{"compound": "fluorinated α-Al2O3(0001), θ(F) = 10.2 nm⁻²", "system": "ligand transfer F* + GeCl4 → Cl* + GeFCl3, which hands Cl to a top Al atom (originally bonded to 2 O and 2 F), surface area of 1.37 nm² per cell", "method": "RPBE//r²SCAN+rVV10", "remark": "not checked against measurements; the starting site has a lower form", "E(most strongly bound state found) − E(separated reactants) [eV]": 0.48, "ΔEr from the lowest-energy bound state found to the separated products [eV]": -0.13}